Formula & Functional & Result \\
\hline
O hopping along O-Si⁴⁺-O in amorphous SiO2, model C (around 1: Si-O-Si 109° and 131°) & DFT-HSE06 & formation energy relative to the atom in crystalline Si 3.81 eV; energy change in the hop 0.320 eV; migration barrier 2.10 eV \\
gallium diffusion via Si⁰–Si²⁺–O in Si(001)/SiO$_{2}$ interface model A (entry 57, d(Si–Si) = 2.32 Å, ∠Si–O–Si = 148°) & HSE06 (VASP, on relaxed structures, mesh: 4) & formation energy relative to the atom in crystalline Si 2.99 eV \\
Si hopping along Si⁰-Si²⁺-O at a Si(001)/SiO2 interface, model A (entry 7: Si-Si 2.40 Å, Si-O-Si 136°) & HSE06 (VASP, on a learned potential's structure, mesh: 4) & formation energy relative to the atom in crystalline Si 3.31 eV \\
P migration along the Si⁰–Si²⁺–O path at the Si(111)/SiO$_{2}$ interface under -3.1% strain (model A, entry 60, Si–Si distance 2.39 Å, Si–O–Si angle 147°) & DFT-HSE06 & formation energy relative to the atom in crystalline Si 1.07 eV; energy change in the hop 1.90 eV; migration barrier 1.90 eV \\
S hopping along Si⁰-Si²⁺-Ge(for O) at a Si(001)/SiO2 interface, model B (entry 45: Si-Si 2.33 Å, Si-O-Si 149°) & DFT-HSE06 & formation energy relative to the atom in crystalline Si -1.29 eV; energy change in the hop -0.700 eV; migration barrier 1.67 eV \\
Si hopping along O-Sn(for Si⁴⁺)-O at a Si(110)/SiO2 interface, model D (around 16: Si-O-Si 129° and 152°) at +2.0% strain & DFT-HSE06 & formation energy relative to the atom in crystalline Si 0.84 eV \\
Si⁰ → Si²⁺ → O hop of Sb in Si(110)/SiO$_{2}$ interface model C (entry 46, d_Si-Si = 2.36 Å, θ_Si-O-Si = 141°) & DFT-HSE06 & formation energy relative to the atom in crystalline Si 3.91 eV; energy change in the hop -1.05 eV; migration barrier 0.62 eV \\
S hopping along Si²⁺-O-Si³⁺ at a Si(110)/SiO2 interface, model C (across 28: Si-O-Si 144°) & r2SCAN (VASP, relaxed, force limit: 0.015, mesh: 4) & formation energy relative to the atom in crystalline Si 0.5 eV \\
As hopping along O-Si⁴⁺-O at a Si(111)/SiO2 interface, model A (around 14: Si-O-Si 139° and 118°) & HSE06 (VASP, on relaxed structures, hybrid on mesh: True, spin orbit: False) & formation energy relative to the atom in crystalline Si 6.06 eV \\
Si⁰–Si²⁺–O migration pathway for boron at the interface of (001)-oriented silicon with SiO$_{2}$ (model B, entry 34: Si–Si = 2.34 Å, Si–O–Si = 145°) & HSE06 (CP2K, on relaxed structures, auxiliary basis: admm-tz2p) & formation energy relative to the atom in crystalline Si 1.49 eV \\
Ge migration along the O-Si⁴⁺-O path at the Si(110)/SiO$_{2}$ interface (model D, around site 8, Si-O-Si angles 127° and 136°) & r2SCAN (CP2K, relaxed, cutoff ry: 1400, force limit: 0.09, spin orbit: False) & formation energy relative to the atom in crystalline Si 4.15 eV \\
interfacial He migration in Si(110)/SiO$_{2}$ (model B, path Si⁰-Si¹⁺-O, entry 28: r(Si-Si) = 2.34 Å, θ(Si-O-Si) = 133°) & r2SCAN (VASP, on a learned potential's structure, mesh: 2) & formation energy relative to the atom in crystalline Si -1.18 eV \\
elementary diffusion step of hydrogen along O–Si(IV)–O at the SiO$_{2}$/Si(001) interface with +1.0% applied strain (model A, around site 20, Si–O–Si bridge angles 144° and 132°) & DFT-HSE06 & formation energy relative to the atom in crystalline Si 0.04 eV \\
Si hopping along Si³⁺-O-C(for Si⁴⁺) at a Si(110)/SiO2 interface, model D (across 32: Si-O-Si 178°) at +4.0% strain & HSE06 (VASP, on relaxed structures, arrangements: 3, hybrid on mesh: True) & formation energy relative to the atom in crystalline Si 2.49 eV \\
Li hopping along O-Si⁴⁺-O at a Si(001)/SiO2 interface, model B (around 28: Si-O-Si 153° and 134°) at -1.5% strain & HSE06 (VASP, on a learned potential's structure, mesh: 2) & formation energy relative to the atom in crystalline Si -0.69 eV \\
Pb migration along the O–Ge–O path (Ge substituting for Si⁴⁺) at the Si(111)/SiO$_{2}$ interface (model A, around site 1, Si–O–Si angles of 117° and 117°) & HSE06 (CP2K, on a learned potential's structure, mesh: 2) & formation energy relative to the atom in crystalline Si 0.28 eV \\